DFT results

Within HSE06, Cr_{Al} in ordered Ga0.125Al0.875N in #8 (ordered compound, not a random alloy, Wyckoff site 4b, 4 × N at d_avg = 1.89 Å) is found to have a nearest-neighbor Cr-N distance (charge state +2) of 1.79 Å, a Cr off-site displacement, q = +2 of 0.01 Å, a nearest-neighbor Cr-N distance (charge state +1) of 1.85 Å, a Cr off-site displacement, q = +1 of 0.03 Å, a nearest-neighbor Cr-N distance (charge state 0) of 1.94 Å and a Cr off-site displacement, q = 0 of 0.05 Å.
Within LAK on r2SCAN geometries, an O atom (neighbours Ga at 1.82 Å (which has 5 O), Zn at 1.93 Å (4 O), In at 2.11 Å (5 O); 2.78 Å from the defect) at an O vacancy (charge +2; the missing O was bonded to 2 In and 1 Zn; nearest metals In at 2.6 Å, In at 2.6 Å, Zn at 2.9 Å, Ga at 3.1 Å and In at 3.5 Å) in a-InGaZnO (In:Ga:Zn = 3:1:1) (remark: such values missed their lab check; a learned potential made the glass; includes a lasting rearrangement of the glass) is found to have a ¹⁷O quadrupole coupling constant (C_Q) of 4.56 MHz and an EFG tensor asymmetry of 0.69.
Within ωB97M-V//ωB97X-D3(BJ), the gas-phase dissociative ionization e⁻ + MnF3 → MnF2⁺ + F + 2 e⁻ (remark: not checked against measurements) is found to have a minimum energy thermochemically required for the reaction at 0 K of 14.28 eV.
the gas-phase dissociative ionization e⁻ + ScHEt2 → ScHEt⁺ + C2H5 + 2 e⁻ was studied in ωB97M-V//ωB97X-D3(BJ) (remark: not checked against measurements), where its minimum energy thermochemically required for the reaction at 0 K equals 8.72 eV.
Within HSE06, oxygen vacancy near the a-Al2O3/a-InGaZn4O7 interface (6.4 Å into the amorphous InGaZn4O7 from interface 1, total charge +1, reaction: H in the O vacancy → the vacancy + H on a nearby anion) (remark: one path at one site in one model; not checked against measurements) is found to have an Ea,fwd of 0.97 eV.
Within DD-RSH-CAM, In_{Ca} in alpha-CaF2 (remark: the host's gap may be too wide; this method missed its lab check) is found to have a (−/+) thermodynamic transition level above the valence band edge of 9.09 eV, a (−/+) thermodynamic transition level below the conduction band edge of 4.25 eV, a (3−/−) thermodynamic transition level above the valence band edge of 11.99 eV and a (3−/−) thermodynamic transition level below the conduction band edge of 1.36 eV.
Within r²SCAN, vacancy-compensated La-doped Pca2₁ ZrO2, La on 6.25% of cation sites and vacancies on 1.56% of O sites (coherently strained (111) film, -3% biaxial, disorder represented by one Zr30La2O63 quasirandom cell, single ferroelectric domain, 1-axis long, 3-axis parallel to the fluorite-referenced polarization) (remark: not checked against measurements) is found to have an elastic stiffness C11 of 356 GPa, an elastic stiffness C22 of 373 GPa, an elastic stiffness C33 of 390 GPa, an elastic stiffness C23 of 134 GPa, an elastic stiffness C13 of 132 GPa and an elastic stiffness C12 of 154 GPa.
The reaction BCl3 → BCl2* + Cl* on dried amorphous SiO2 surface exposing strained Si sites (free OH density 1.4 nm⁻²) (1.45 nm² surface unit cell) was studied in optB88-vdW//r2SCAN+rVV10 (remark: r2SCAN+rVV10 missed its lab check on barriers; one patch of a glass that a learned potential made; the slab has a lower form), where its transition-state energy relative to the adsorbed state equals 0.30 eV and its ETS − E(separated reactants) equals -0.30 eV.
the gas-phase DEA channel TeH(SH) + e⁻ → TeH + SH⁻ was studied in B2GP-PLYP-D3(BJ)//ωB97X-D3(BJ) (remark: not checked against measurements), where its minimum energy thermochemically required for the reaction at 0 K equals -0.12 eV.
Within harmonic transition-state theory on optB88-vdW//rev-vdW-DF2, the reaction Mo(NH)Br2* + H* → Mo(NH)Br* + HBr* on Mo/N-terminated β-Mo2N(001) (remark: the same calculation in rev-vdW-DF2 missed its lab check on barriers; close to its periodic image, so may depend on the cell's size; probably too high; no saddle, and the path may rise further) is found to have a common logarithm of the rate constant of the forward reaction in s⁻¹ per site, at 200 °C and unit coverages of -8.0, a common logarithm of the rate constant of the forward reaction in s⁻¹ per site, at 300 °C and unit coverages of -4.0, a common logarithm of the rate constant of the forward reaction in s⁻¹ per site, at 400 °C and unit coverages of -1.2 and a log10 of the reverse reaction rate per site in s⁻¹ at unit coverages and 300 °C of 8.5.
Within r²SCAN, an In atom (bonded to 6 O; to 7 O without the defect; 3.65 Å from the defect) at interstitial H (charge -1; as a hydroxyl; nearest metals Zn at 2.3 Å, Ga at 2.4 Å, Zn at 2.6 Å, Ga at 2.7 Å and Zn at 2.7 Å) in amorphous InGaZnO4 (remark: not checked against measurements; a learned potential made the glass; the structure isn't a minimum in HSE06; it may ionize in a larger cell; metals trap two of the electrons, and in HSE06 such forms are almost never as stable as charge +1; includes a lasting rearrangement of the glass; without the cell's charged background, about 0.2 eV higher per unit of positive charge; with the core hole its sign may differ) is found to have an In 1s binding energy shift in the initial-state approximation, relative to the In mean in the pristine film of 0.01 eV and a defect-induced initial-state shift in the In 1s binding energy of the same atom of 0.00 eV.
Within ωB97M-V//ωB97X-D3(BJ), the gas-phase dissociation SnMeCl2⁻ → SnCl2⁻ + CH3 (remark: not checked against measurements) is found to have a ΔE_diss(0 K) of 2.51 eV.
Within r2SCAN+rVV10, COS adsorbed on the clean Rh(111) surface (molecular adsorption, coverage 1.01 nm⁻²) (remark: at best metastable, as a reacted form is lower in r2SCAN+rVV10) is found to have a shortest interfacial S-Rh bond, adsorbate S to substrate Rh of 2.31 Å, a largest adsorption-induced change in S-C bond length of 0.037 Å and a largest adsorption-induced change in C-O bond length of -0.004 Å.
An O atom (bonded to 3 Ga at 1.87 to 1.95 Å) (the 2nd highest in coupling of 3 such) in amorphous Ga2O3 (quenched, defect-free, sample ID 1) was studied in r²SCAN (remark: such values missed their lab check; a learned potential made the glass), where its ¹⁷O quadrupole coupling constant (C_Q) equals 6.26 MHz and its EFG tensor asymmetry equals 0.64.
the gas-phase protolysis WOCl4 + HI → WOCl3I + HCl was studied in ωB97M-V//ωB97X-D3(BJ) (remark: this method missed its lab check on activation energies), where its H(TS) − H(separated reactants) at 298 K on the singlet (S = 0) surface equals 50.8 kJ mol⁻¹.
Ca on Nb's site at the coherent twin boundary on (112) in Nb in Im-3m (after sliding sideways from the ideal structure) was studied in r²SCAN, where its calcium Bader net charge at the nearest site to the fault plane equals 1.08 e, its nearest-neighbour distance of Ca at the site closest to the fault plane equals 2.94 Å, its Bader charge of Ca far from the fault equals 1.08 e, its nearest-neighbor distance of Ca far from the fault equals 2.989 Å and its V_rel (far from the fault) equals 9.4 Å3.
a free-standing (011) film of 8 cation layers cut from polar orthorhombic (Pca21) HfO2 (polar axis c, at +3% biaxial strain, with 1 × (OH⁻ added on the positive face and H⁺ added on the negative face) per 39 Å² cell) was studied in LDA on r2SCAN+rVV10 geometries (remark: not checked against measurements; sensitive to the arrangement of H), where its vacuum level on the side the polarization points toward minus that on the opposite side equals 1.58 eV.
lone niobium adatom on suspended monolayer 1H-WS2 with a tungsten monovacancy (at the site where it adsorbs) was studied in r2SCAN+rVV10, where its net Bader charge of Nb equals 1.69 e, its Hirshfeld spin moment of Nb equals 0.11 μ_B, its total spin moment M_tot equals 1 μ_B, its shortest Nb-S distance equals 2.44 Å and its shortest Nb-W distance equals 3.16 Å.
Within ωB97M-V//r2SCAN+rVV10, Zr(NMe2)4 adsorbed on hydroxylated anatase TiO2(001), with 4.7 terminal OH per nm² (molecular adsorption, coverage 0.78 nm⁻²) (remark: not checked against measurements; the real surface's reconstruction is left out; at best metastable, as a reacted form is lower in r2SCAN+rVV10) is found to have a ΔE_ads (negative means binding) of -2.29 eV.
A C atom (bonded to 3 H and C) of intact adsorbed butanal on clean Ru(0001) (at a coverage of 0.99/nm²) was studied in r2SCAN on r2SCAN+rVV10 geometries (remark: the hole is probably overscreened in this small cell; a charge-transfer final state, so the main line may lie higher), where its QTAIM charge of C in the presence of the core hole, including the hole's charge equals -1.12 e and its core-hole-induced increase in the adsorbate's Bader electron count (overestimates CT) equals 0.42.
gaseous ScCl3(CO) (name: carbonyltrichloroscandium) was studied in binary-encounter-Bethe (BEB) theory on Hartree-Fock orbitals with an ωB97M-V threshold (remark: not checked against measurements; Hartree-Fock's electronic state may differ from DFT's), where its total ionization cross section at an incident electron energy of 12 eV equals 0.0694 Å², its total ionization cross section at an incident electron energy of 15 eV equals 1.60 Å², its total ionization cross section at an incident electron energy of 20 eV equals 5.02 Å², its total ionization cross section at an incident electron energy of 30 eV equals 9.70 Å², its total ionization cross section at an incident electron energy of 50 eV equals 13.6 Å² and its total ionization cross section at an incident electron energy of 70 eV equals 14.4 Å².
Within PBEsol ΔSCF on r2SCAN+rVV10 geometries, a Cl atom (bonded to 3 La of the surface) of the adsorbed product of the step MoO2Cl2 → MoO2Cl* + Cl* on bare hexagonal La2O3(0001) (coverage 0.83 per nm²) (remark: not checked against measurements; the product may have lower forms; a little less sure, as it converged slowly) is found to have a Cl 2p3/2 XPS chemical shift referenced to the Cl atom bonded to Mo in the free MoO2Cl2 molecule of -3.39 eV.
the gas-phase dissociative ionization e⁻ + PdCp(NH2) → Pd(NH2) + Cp⁺ + 2 e⁻ was studied in PBE0-D3(BJ)//ωB97X-D3(BJ) (remark: not checked against measurements), where its minimum energy thermochemically required for the reaction at 0 K equals 10.46 eV.
Within rev-vdW-DF2, the reaction Mo(OH)F4* → MoF4* + OH* on Mo(110) (remark: this method missed its lab check) is found to have an ETS − EIS, with the adsorbed reactant as initial state of 0.12 eV.
Within HSE06 (partly with r2SCAN force constants) + T-matrix and Boltzmann transport, H_{N} in β-Si3N4 in #176 (isotropic average, 1 × 10²⁰ cm⁻³ defects of charge +2 at the N(2c) site on the C3 axis, excluding scattering by free carriers) (remark: the same calculation in r2SCAN missed its lab check on dopants that give free carriers; the defect's scattering is probably a little low; this method makes the pure crystal's conductivity far too high; rough, as a distortion around the defect is nearly unstable) is found to have a defect-induced thermal resistivity at room temperature of 5.8 m K/kW.
a 3-layer stack of InSe in AbbA BaaB AbbA stacking (stacking listed bottom to top, anions in uppercase) was studied in r2SCAN+rVV10 (remark: not checked against measurements), where its valence-band maximum (VBM) energy referenced to the upper vacuum level, at a fraction 0.15 of the path from Γ to K equals -5.822 eV, its contribution of layer 1 from the bottom to the valence band maximum equals 26 %, its contribution of layer 2 from the bottom to the valence band maximum equals 49 %, its contribution of layer 3 from the bottom to the valence band maximum equals 26 %, its energy of the conduction band bottom at the zone centre with the top-side vacuum level set to zero equals -4.498 eV and its contribution of layer 1 from the bottom to the conduction band minimum equals 30 %.
The reaction SiH4(g) → SiH3* + H* (dissociative adsorption) at the two atoms of one dimer (bare Ge and bare Ge) on biaxially strained (+1.5%) clean Ge(001)-(2×1) (surface cell area 2.64 nm²) was studied in rev-vdW-DF2//r2SCAN+rVV10 (remark: r2SCAN+rVV10 missed its lab check on barriers), where its forward reaction barrier from the adsorbed state equals 0.64 eV, its saddle-point energy relative to the separated reactants equals 0.35 eV, its reverse activation barrier Ea(rev) equals 1.52 eV and its effective energy barrier (largest climb from any state to any later state on the path) equals 0.64 eV.
gas-phase protolytic ligand exchange between RhCl(CO)2 and HN(CH3)2 forming Rh(N(CH3)2)(CO)2 and HCl was studied in ωB97X-D3(BJ), where its r(Rh–N) for the bond formed in the first product equals 1.91 Å, its Rh–N Mayer bond order in the first product (new bond) equals 0.80, its Rh Hirshfeld charge (first product) equals 0.22 e, its interatomic distance R(H-Cl) of the newly created bond in the second product equals 1.28 Å and its H–Cl Mayer bond order in the second product (new bond) equals 0.99.
Within scalar-relativistic CCSD(T), a pair of neutral Ne and Ca atoms in vacuum (most stable electronic state found, E = 0 for the dissociated atoms) (remark: not checked against measurements) is found to have an E_int at R = 0.125 Å of 10095.8 eV, an E_int at R = 0.15 Å of 7398.9 eV, an E_int at R = 0.2 Å of 4295.5 eV, an E_int at R = 0.25 Å of 2690.2 eV, an E_int at R = 0.3 Å of 1801.0 eV and an E_int at R = 0.35 Å of 1277.9 eV.
the homogeneous gas reaction in which Co(CH2CHCH2)(CO)2 oxidatively adds SiH4 to afford CoH(CH2CHCH2)(SiH3)(CO)2 was studied in ωB97M-V//ωB97X-D3(BJ) (remark: this method missed its lab check on activation energies; part of the path wasn't followed, so the barrier may be higher), where its ΔH‡ (298 K, singlet, vs. separated reactants) equals -11.2 kJ mol⁻¹.
Within ωB97M-V/C-PCM//B3LYP-D4, the aqueous cleavage of the Si-O bond of SiF2-O in the ring SiF2O(SiH2O)3 (a cluster model of SiO2) by water (3 additional explicit water molecules, pure water, associative mechanism) (remark: this method missed its lab check; the change with temperature is unreliable) is found to have a log10(k_Eyring/s⁻¹) per bond at 80 °C in pure water of 3.2 and a log10(k_Eyring/s⁻¹) per bond at 160 °C in pure water of 3.3.
Within ωB97M-V/C-PCM//B3LYP-D4, the aqueous oxidation of the Si-Si bond of SiH(OSiH3)(SiH3)-SiH3 (a cluster model of silicon's native oxide) by H2O2 (3 further explicit waters, etchant at 1 mol/L, multistep oxidation) (remark: this method missed its lab check) is found to have a free energy of the pre-reaction complex with respect to the isolated reactants at 25 °C of 33.3 kJ mol⁻¹, a relative Gibbs energy of the intermediate adduct (25 °C, separated reactants taken as zero) of 85.1 kJ mol⁻¹, a G_rel of TS2 (Si–O formation, Si–Si and O–O scission, 2 × H transfer, 25 °C, zero at isolated reactants) of 100.9 kJ mol⁻¹ and a free energy of the product complex with respect to the isolated reactants at 25 °C of -497.7 kJ mol⁻¹.